oxygen vacancy with incorporated nitrogen near the interface between amorphous HfO2 and the amorphous In2O3 beneath it, within non-crystalline HfO2, 1.0 Å from interface no. 1 by HISS (remark: one site in one model; a metastable level in HSE06; the defect moves or rebonds away from this site; includes a wider rearrangement of the stack; the same calculation in HSE06 missed its lab check) -> transition level above valence band of amorphous In2O3 (+4/+3) 1.85 eV